Simulation summary

amorphous Al2O3 surface at a coverage of 7.2 OH per nm², surface O atom (bonded to H and Al, and to Ti of the adsorbate; 0.7 Å below the adsorbate-free surface's top heavy atom) beside intact adsorbed TiBr4, coverage 0.90 per nm² by r2SCAN+rVV10 (remark: one small patch, and a learned potential made the glass; the surface is metastable, as it has a lower form; partly dissociated, with a bond stretched by over 18%; a bond of the surface opens) => r(O-H) 0.96 Å, r(O-Al) 1.82 Å, bond length between surface O and adsorbate Ti 1.97 Å
amorphous SiO2 with 4.1 OH per nm², surface O atom (bonded to H and Si, and to Hf of the adsorbate; 0.6 Å below the adsorbate-free surface's top heavy atom) beside the adsorbed product of the step O-H* + (O)2Hf(NEtMe)2* → (O)3Hf(NEtMe)* + HNEtMe (earlier: Hf(NEtMe)4 binds at O-H and loses NEtMe as HNEtMe, then the grafted group loses NEtMe as HNEtMe to another O-H), coverage 0.69 per nm² by r2SCAN+rVV10 (remark: one small patch, and a learned potential made the glass; the surface is metastable, as it has a lower form; the product may have lower forms) => r(O-H) 0.97 Å, r(O-Si) 1.66 Å, bond length between surface O and adsorbate Hf 2.33 Å